Calculated properties

- InAs(111) surface (F-43m), In atom 0.83 Å below the topmost atom on the As-terminated side of a relaxed 21.2 Å thick (1×1) slab, other side In-terminated, cleaved between planes 2.65 Å apart: DFT (r2SCAN) (remark: may depend on the slab's thickness) z − z_bulk (z along the outward surface normal) 0.05 Å, magnitude of the lateral shift from the unrelaxed bulk position 0.00 Å, net Bader charge 0.79 e, nearest In–As separation 2.628 Å, on-site magnetic moment m 0.00 μ_B
- Mo (Im-3m), kink in the step along [-111] on the (211) surface, unreconstructed, from the vicinal (15 5 8) surface with kinks 8.1 Å apart and terraces 10.6 Å wide, for the Mo atom with 7 neighbours within 3.25 Å: DFT-PBEsol outward displacement from the bulk position normal to the vicinal surface -0.23 Å, mean bond strain with respect to the bulk crystal -3.8 %, mean energy of the filled d states (EF set to zero) -2.12 eV
- Ir (Fm-3m), kink in the step along [011] on the (100) surface, unreconstructed, from vicinal (29 -5 3), kink spacing 10.8 Å, terrace width 9.8 Å, averaged over Ir atoms with coordination number 8 (cutoff 3.25 Å): DFT-PBEsol outward displacement from the bulk position normal to the vicinal surface -0.10 Å, mean bond strain with respect to the bulk crystal -1.5 %, mean energy of the filled d states (EF set to zero) -2.98 eV
- W (Im-3m), kink in the step along [-111] on the (211) surface, non-reconstructed (15 7 10) vicinal model, 8.2 Å between kinks, 11.7 Å terraces, W site with CN = 13 for r_cut = 3.28 Å: DFT-PBEsol outward displacement from the bulk position normal to the vicinal surface 0.08 Å, mean bond strain with respect to the bulk crystal -0.5 %, mean energy of the filled d states (EF set to zero) -2.76 eV
- NiSi2, open step along [11-2] on the (111) surface, fluorite structure, unreconstructed, terrace ending in a whole Si-Ni-Si layer, one layer high, from the vicinal (375) surface with terraces 9.5 Å wide, third lowest-energy edge termination in PBEsol at midway chemical potentials, whose least coordinated atom is Ni with 4 neighbours, with 1 fewer Si atom per period than the crystal and its terraces would have, mean over the Si atoms with 7 neighbours within 2.80 Å: DFT-PBEsol outward displacement from the bulk position normal to the vicinal surface -0.04 Å, mean bond strain with respect to the bulk crystal -0.6 %
- RhSi(110) surface (P213), B20 structure, 16.6 Å slab, relaxed in the 1×1 cell, cut between atomic planes 0.44 Å apart, with Si outermost on both sides, for the Rh atom 1.41 Å below the outermost atom: DFT (r2SCAN) z − z_bulk (z along the outward surface normal) 0.08 Å, magnitude of the lateral shift from the unrelaxed bulk position 0.03 Å, net Bader charge -0.81 e, nearest Rh–Si separation 2.402 Å
- Pt (Fm-3m), step along [010] on the (100) surface, unreconstructed, one layer high, from the vicinal (401) surface with terraces 7.8 Å wide, for the Pt atom with 6 neighbours within 3.32 Å: DFT-PBEsol outward displacement from the bulk position normal to the vicinal surface -0.20 Å, mean bond strain with respect to the bulk crystal -3.6 %, mean energy of the filled d states (EF set to zero) -2.49 eV
- LiTaO3 (R3c), (10-11) surface, LiNbO3-type structure, 16.9 Å slab, relaxed in the 1×1 cell, a corrugated cut whose sides interlock by 0.60 Å, with O outermost on both sides, on one of the slab's two faces, for the Ta atom 1.58 Å below the outermost atom: DFT (r2SCAN) (remark: may depend on the slab's thickness; the slab may have begun to change phase, so it may depend on the thickness) z − z_bulk (z along the outward surface normal) -0.47 Å, magnitude of the lateral shift from the unrelaxed bulk position 0.32 Å, net Bader charge 2.75 e, nearest Ta–O separation 1.792 Å
- BeSe(111) surface (F-43m), Be termination, outermost surface Be site, 20.9 Å slab with Se-terminated back face, cleaved at a 2.24 Å interplanar gap, geometry optimized with 1×1 periodicity: DFT (r2SCAN) (remark: may depend on the slab's thickness) z − z_bulk (z along the outward surface normal) -0.37 Å, magnitude of the lateral shift from the unrelaxed bulk position 0.00 Å, net Bader charge 1.48 e, nearest Be–Se separation 2.129 Å, on-site magnetic moment m 0.14 μ_B
- ZrN(111) surface (Fm-3m), N atom 1.28 Å below the topmost atom on the Zr-terminated side of a relaxed 15.9 Å thick (1×1) slab, other side N-terminated, cleaved between planes 1.32 Å apart: DFT (r2SCAN) (remark: r2SCAN probably overstates the clean faces' magnetism) z − z_bulk (z along the outward surface normal) 0.00 Å, magnitude of the lateral shift from the unrelaxed bulk position 0.00 Å, net Bader charge -1.99 e, nearest N–Zr separation 2.269 Å, on-site magnetic moment m 0.01 μ_B
- MoSi2 (P6222), (0001) surface, C40 structure, 19.7 Å slab, relaxed in the 1×1 cell, cut between atomic planes 2.19 Å apart, with Mo and Si outermost on both sides, for the Si atom 2.21 Å below the outermost atom: DFT (r2SCAN) (remark: treated as a metal, though r2SCAN gives it a small gap) z − z_bulk (z along the outward surface normal) 0.01 Å, magnitude of the lateral shift from the unrelaxed bulk position 0.03 Å, net Bader charge -0.04 e, nearest Si–Mo separation 2.436 Å
- Co (P63/mmc), step along [1-210] (that of faces tilted towards (10-10)) on the (10-11) surface, one-layer step derived from non-reconstructed vicinal (30-32), 12.5 Å terraces capped by a narrowly spaced plane pair, energetically preferred edge termination at the PBEsol level, its lowest-coordination site being Co with 8 nearest neighbors, results for the Co atom having 10 neighbors inside a 2.92 Å radius: DFT-PBEsol outward displacement from the bulk position normal to the vicinal surface 0.03 Å, mean bond strain with respect to the bulk crystal 0.0 %, mean energy of the filled d states (EF set to zero) -2.10 eV, on-site magnetic moment m 1.66 μ_B
- TiB2(0001) surface (P6/mmm), AlB2-type, 16.1 Å thick slab, relaxed (1×1) surface cell, cleaved between atomic layers 1.61 Å apart, opposite faces Ti- and B-terminated, B atom 1.52 Å below the topmost atom of the Ti-terminated face: DFT (r2SCAN) (remark: r2SCAN probably overstates the clean faces' magnetism) z − z_bulk (z along the outward surface normal) 0.02 Å, magnitude of the lateral shift from the unrelaxed bulk position 0.00 Å, net Bader charge -0.87 e, closest B–B separation 1.746 Å, on-site magnetic moment m 0.01 μ_B
- AuSn(0001) surface (P63/mmc), NiAs-type structure, 16.8 Å slab, relaxed in the 1×1 cell, cut between atomic planes 1.40 Å apart, with Sn outermost on one side and Au on the other, on the side cut with Au outermost, for the outermost Sn atom: DFT (r2SCAN) (remark: the clean faces are a reconstruction, which may need heat to form) z − z_bulk (z along the outward surface normal) 0.85 Å, magnitude of the lateral shift from the unrelaxed bulk position 0.00 Å, net Bader charge 0.74 e, nearest Sn–Au separation 2.657 Å
- Rh (Fm-3m), (211) surface, 15.5 Å slab, relaxed in the 1×1 cell, cut between atomic planes 0.78 Å apart, for the Rh atom 0.71 Å below the outermost atom: DFT (r2SCAN) (remark: r2SCAN probably overstates the clean faces' magnetism) z − z_bulk (z along the outward surface normal) -0.08 Å, magnitude of the lateral shift from the unrelaxed bulk position 0.01 Å, net Bader charge -0.01 e, closest Rh–Rh separation 2.633 Å
- ZnTe(110) surface (F-43m), slab thickness 19.5 Å, 1×1 surface unit cell, geometry optimized, interplanar distance at the cut 2.16 Å, mixed Zn/Te termination on both faces, Te at depth 2.38 Å from the uppermost atom: DFT (r2SCAN) z − z_bulk (z along the outward surface normal) -0.02 Å, magnitude of the lateral shift from the unrelaxed bulk position 0.02 Å, net Bader charge -0.58 e, nearest Te–Zn separation 2.584 Å